magnesium zirconium nitride MgZr3N [P3m1] | r2SCAN (remark: the magnetic order is undecided) | net moment: 0.03 μB/atom